DFT results

r2SCAN gives NaSbP$_{2}$Se$_{6}$ (space group R3) a theoretical bandgap energy of 1.69 eV. DD-RSH-CAM with spin-orbit coupling gives CsBeI$_{3}$ (space group R3m) a theoretical bandgap energy of 5.44 eV.